Calculated properties

| compound | space group | system | theory | remark | change in the relaxed work of separation per Ge atom (its segregation energy from the crystal to the new surface, negative if it embrittles) [eV] | relative change in the relaxed work of separation (from the pure crystal's) [%] | relaxed work of separation (both faces together) [J/m²] |
|---|---|---|---|---|---|---|---|
| cubic Si | Fd-3m, cubic | (111) cleavage through a layer of substitutional Ge on Si sites, Γ_Ge = 3.9 nm⁻² (1 per 2 primitive 2D cells), cell charge q = 0, cleaved between atomic planes spaced by 2.36 Å | HSE06 on r2SCAN geometries | not checked against measurements; may depend on the slab's thickness; less certain, as the guest may lift the face's reconstruction | -0.25 | -5.1 | 2.90 |